Computed values

Task: estimate the DFT-PBEsol result for the (001) face of barium chromate in Cmcm (slab thickness = 7.9 Å).
Answer: electron affinity 4.3 eV

Task: estimate the DFT-HSE06 result for the (11-20) face of ordered CdSe0.75Te0.25 in R3m (slab thickness = 4.4 Å).
Answer: electron affinity 3.4 eV

Task: estimate the TASK result for the (110) face of CaLi2Br4 in C2/m (slab thickness = 8.1 Å).
Answer: electron affinity 0.8 eV

Task: estimate the BEEF-vdW result for the (100) face of VCdO3 in Pnma (slab thickness = 14.3 Å).
Answer: electron affinity 3.8 eV

Task: estimate the r2SCAN-L result for the (110) face of barium fluorosilicate in Fm-3m (slab thickness = 6.0 Å).
Answer: electron affinity 1.8 eV

Task: estimate the PBEsol+D3(BJ) result for the (110) surface of Ag2GeTe3 in Cmc21 (19.8 Å film).
Answer: electron affinity 4.5 eV

Q: What does DFT-PBEsol give for the (010) face of Sc3NO3 in P21/m (slab thickness = 7.8 Å)?
A: The electron affinity is 3.1 eV.

Q: What does DFT-HSE06 give for the (11-20) face of LaCsTe2 in R3m (slab thickness = 11.7 Å)?
A: The electron affinity is 2.3 eV.

Task: estimate the DFT-PBEsol result for the (100) face of NaPSe3 in P-1 (slab thickness = 11.8 Å).
Answer: electron affinity 4.3 eV

Task: estimate the DFT-r2SCAN result for the (11-20) surface of CsNaHgF6 in P312 (5.9 Å film).
Answer: electron affinity 7.8 eV

Q: What does MS0 give for the (001) surface of MgSi2O5 in Cmcm (4.8 Å film)?
A: The electron affinity is 3.8 eV.

Q: What does DFT-HSE06 give for the (010) face of HgBa2O2Br2 in C2/m (slab thickness = 4.2 Å)?
A: The electron affinity is 2.1 eV.

Task: estimate the DFT-PBEsol result for a (010) film of ScAlO3 (about 8 Å thick (on the ordered crystal's own axes)).
Answer: electron affinity 1.8 eV

Task: estimate the SOGGA result for the (010) face of ordered ZnS0.2Se0.4Te0.4 in Cm (slab thickness = 8.2 Å).
Answer: electron affinity 3.6 eV

Task: estimate the DFT-HSE06 result for Te at the S position (Te_S) (site 3 of 7) in a sheet of ordered WS1.4Se0.6 (on 1 of 14 sublattice sites) (remark: doubtful).
Answer: electron affinity 3.5 eV

Q: What does HISS+SOC give for the (100) face of ordered Mg0.5Hg0.25Zn0.25S in I-42m (slab thickness = 14.2 Å)?
A: The electron affinity is 3.6 eV.

Q: What does DFT-HSE06 give for the (111) face of vacancy-ordered double perovskite cesium hexabromotellurate (slab thickness = 12.6 Å)?
A: The electron affinity is 3.5 eV.

Q: What does vdW-DF-C09 give for the (11-20) face of Ag2SrTe2 in P-3m1 (slab thickness = 9.3 Å)?
A: The electron affinity is 3.0 eV.

Q: What does DFT-r2SCAN give for the (110) face of cubic BiRb3 (slab thickness = 12.6 Å)?
A: The electron affinity is 2.1 eV.

Task: estimate the optPBE-vdW result for a 2D slab of SnHf4Se9Te in Cm (1-layer slab).
Answer: electron affinity 5.4 eV

Q: What does DFT-r2SCAN give for the (11-20) face of ordered Hg0.25Zn0.75S in P3m1 (slab thickness = 3.9 Å)?
A: The electron affinity is 3.6 eV.

Q: What does DFT-HSE06 give for the (010) face of TiCs2F4Cl2 in C2/m (slab thickness = 13.7 Å)?
A: The electron affinity is 3.3 eV.

Task: estimate the DFT-PBEsol result for the (110) face of copper antimony disulfide in C2/c (slab thickness = 4.9 Å).
Answer: electron affinity 4.3 eV
In experiments on CuSbS2 (phase not stated), the electron affinity is 3.43 eV (measured ionisation energy minus 300 K indirect gap, XPS and optical absorption).

Q: What does DFT-HSE06 give for the (11-20) face of AuSrP in P63/mmc (slab thickness = 6.5 Å)?
A: The electron affinity is 3.6 eV.

Task: estimate the DFT-r2SCAN result for the (110) face of SnGe2Se2Te in Cmc21 (slab thickness = 17.1 Å).
Answer: electron affinity 3.7 eV

Task: estimate the DFT-HSE06 result for the (100) face of AuKTe2 in P4/mbm (slab thickness = 12.1 Å).
Answer: electron affinity 4.1 eV

Task: estimate the DFT-HSE06 result for the (101) face of ZnCu2Cl4 in I-42m (slab thickness = 4.7 Å).
Answer: electron affinity 2.9 eV

Q: What does DFT-r2SCAN give for the (001) face of K2TeBr4I2 in C2/m (slab thickness = 12.9 Å)?
A: The electron affinity is 4.0 eV.

Q: What does EV93 give for Te at the S position (Te_S) (site 4 of 4) in a sheet of ordered Hf0.75Ti0.25SSe (on 1 of 12 sublattice sites)?
A: The electron affinity is 4.9 eV.

Q: What does DFT-r2SCAN give for the (100) face of In2STe2 in Imm2 (slab thickness = 6.5 Å)?
A: The electron affinity is 4.1 eV.

Q: What does DFT-PBEsol give for the (11-20) face of SnCdCl6 in R-3 (slab thickness = 9.4 Å)?
A: The electron affinity is 6.3 eV.

Task: estimate the DFT-HSE06 result for the (110) face of InRbPo in Cmcm (slab thickness = 8.9 Å).
Answer: electron affinity 3.6 eV